Computed values

B20 cobalt monogermanide (space group #198) was studied in GGA-PBE, where its calculated energy of the lowest unoccupied state relative to the highest occupied state equals 0.000 eV.
A lead substitutional on indium (Pb_In) (site 2 of 3) in In3Al2N5 (space group #160) (substituted fraction x = 1/12) was studied in AM05 (remark: doubtful: the moment doesn't fit the electron count, so bands are partly filled on this k-mesh), where its calculated energy of the lowest unoccupied state relative to the highest occupied state equals 0.000 eV.
Within GGA-PBEsol, a neutral O vacancy (5-fold site) in BaPbO3 (space group Imma) (30-atom cell) is found to have a calculated energy of the lowest unoccupied state relative to the highest occupied state of 0.000 eV.
Within PBE+D3(BJ), Sn substituting for Sb (site 2 of 3) in InSb3Se3Te3 (space group R3m) (16.7% Sn) is found to have a calculated energy of the lowest unoccupied state relative to the highest occupied state of 0.000 eV and a calculated largest eigenvalue gap in the neighborhood of the Fermi level of 0.252 eV.
Within GGA-PBEsol, a neutral oxygen-site vacancy (V_O) in tetragonal silver(I,III) oxide (32-atom supercell) is found to have a calculated energy of the lowest unoccupied state relative to the highest occupied state of 0.000 eV.
Within GGA-PBE, Sn3SeTe2 (space group #164) is found to have a calculated energy of the lowest unoccupied state relative to the highest occupied state of 0.057 eV.
Within DFT-LDA, Ni substituting for Cu in CuInPI (space group I212121) (1 in 8) is found to have a calculated energy of the lowest unoccupied state relative to the highest occupied state of 0.000 eV.
A neutral molybdenum-site vacancy (V_Mo) in WMoS2Te2 (space group #156) (24-atom supercell) was studied in HSE (remark: doubtful: the step to a band edge, which was taken from another method's bands, may not hold here), where its calculated energy of the lowest unoccupied state relative to the highest occupied state equals 0.000 eV.
Within GGA-PBE, a fluorine substitutional on oxygen (F_O) (next to 3 Cd and 1 Sn) in inverse spinel cadmium stannate (space group #74) (substituted fraction x = 1/16) is found to have a calculated energy of the lowest unoccupied state relative to the highest occupied state of 0.000 eV.
An arsenic substitutional on selenium (As_Se) (site 2 of 2) in MoSSe (space group #187) (substituted fraction x = 1/12) was studied in r²SCAN+D3(BJ), where its calculated energy of the lowest unoccupied state relative to the highest occupied state equals 0.000 eV.
A neutral silicon-site vacancy (V_Si) in B20 cobalt monosilicide (32-atom supercell) was studied in GGA-PBE (remark: doubtful: the moment doesn't fit the electron count, so bands are partly filled on this k-mesh), where its calculated energy of the lowest unoccupied state relative to the highest occupied state equals 0.000 eV.
PbSnSeTe (space group #160) was studied in SCAN, where its calculated energy of the lowest unoccupied state relative to the highest occupied state equals 0.177 eV.